Simulation summary

Formula	Space group	Method	Result
tetragonal Ca2P	I4/mmm	r²SCAN+rVV10	nearest-neighbour bond length d(Ca–P) 2.87 angstrom
C10H8Cl2HgN2S2	C2/c	r²SCAN+rVV10	nearest-neighbour bond length d(H–C) 1.08 angstrom; nearest-neighbour bond length d(N–C) 1.34 angstrom; nearest-neighbour spacing d(C–C) 1.38 angstrom; nearest-neighbour bond length d(C–S) 1.77 angstrom; nearest-neighbour bond length d(Hg–Cl) 2.39 angstrom
GaAs	P42/mnm	r²SCAN+rVV10	nearest-neighbour bond length d(Ga–As) 2.43 angstrom
orthorhombic ScCrCo2Sb2	Pmn21	r2SCAN meta-GGA	nearest-neighbour bond length d(Cr–Co) 2.37 angstrom; nearest-neighbour bond length d(Co–Sb) 2.52 angstrom; nearest-neighbour bond length d(Sc–Co) 2.63 angstrom
tetragonal Nb5AlAs2	I4/mcm	r2SCAN meta-GGA	nearest-neighbour spacing d(Al–Al) 2.59 angstrom; nearest-neighbour spacing d(Nb–Nb) 2.59 angstrom; nearest-neighbour bond length d(Nb–As) 2.68 angstrom
Sc6PS3	P21/m	r2SCAN meta-GGA	nearest-neighbour bond length d(Sc–S) 2.48 angstrom; nearest-neighbour bond length d(Sc–P) 2.64 angstrom
orthorhombic CaRhGa2	Pnma	r2SCAN meta-GGA	nearest-neighbour bond length d(Rh–Ga) 2.53 angstrom; nearest-neighbour bond length d(Ca–Rh) 2.88 angstrom
orthorhombic Na5CeS4	Immm	r²SCAN+rVV10	nearest-neighbour bond length d(Na–S) 2.69 angstrom; nearest-neighbour bond length d(Ce–S) 2.87 angstrom
tetragonal NdPdSb2	P4/nmm	r2SCAN meta-GGA	nearest-neighbour bond length d(Pd–Sb) 2.69 angstrom; nearest-neighbour spacing d(Sb–Sb) 3.17 angstrom; nearest-neighbour bond length d(Nd–Sb) 3.32 angstrom
monoclinic Sr2CmMoO6	P21/c	r²SCAN+U	nearest-neighbour bond length d(Mo–O) 1.92 angstrom; Cm–O nearest-neighbor distance 2.30 angstrom; nearest-neighbour bond length d(Sr–O) 2.52 angstrom
rhombohedral CsTl2AlF6	R-3m	r2SCAN meta-GGA	nearest-neighbour bond length d(Al–F) 1.82 angstrom; nearest-neighbour bond length d(Tl–F) 2.72 angstrom; nearest-neighbour bond length d(Cs–F) 2.98 angstrom
orthorhombic FeV16O41	Pmm2	r²SCAN+U+rVV10	nearest-neighbour bond length d(V–O) 1.57 angstrom; nearest-neighbour bond length d(Fe–O) 1.73 angstrom